Computed values

r²SCAN+D4 predicts that Zr2Te3Cl4 (Cm) has a magnetic moment per atom of 0.00 μB per atom.
PBE gives Cs2RbYF6 (Fm-3m) a magnetic moment per atom of 0.00 μB per atom.
r2SCAN gives Yb7As3 (P63mc) a formation energy from the elements of -0.99 eV per atom.
r2SCAN gives Gd6GaSn (Fm-3m) a volume of 28.0 Å^3/atom.
r²SCAN+U gives LiVCl3 (R3c) a magnetic moment per atom of 0.60 μB per atom.
HSEsol predicts that YAgSn2Se4 (C2/m) has a formation energy from the elements of -0.89 eV per atom.
HSE06 gives Na2MnAlH6 (Fm-3m) a computed electronic band gap of 0.00 eV.
r2SCAN predicts that Mg3Sc2Si3O12 (Ia-3d) has a calculated density of 3.51 g/cm3, a signed distance to the hull of all other phases (positive above) of 90 meV atom⁻¹ and an atomisation energy per atom of 6.25 eV per atom.
PBE predicts that Be7B3O7N3 (Pmm2) has a calculated density of 3.11 g/cm3, a signed distance to the hull of all other phases (positive above) of 90 meV atom⁻¹ and an atomisation energy per atom of 6.33 eV per atom.
r2SCAN predicts that TiTcO4 (P-421m) has a max. atomic moment of 1.58 μB, a saturation magnetisation μ_0M_s of 0.00 T and an energy of the lowest non-ferromagnetic order relative to the ferromagnetic state of -106 meV per magnetic atom.
HSE06 gives Ba8Ta3V3O23 (R3m) a computed minimum direct band gap of 4.21 eV.
r²SCANh predicts that Li4AuCl5 (C2/m) has a magnetic moment per atom of 0.00 μB per atom.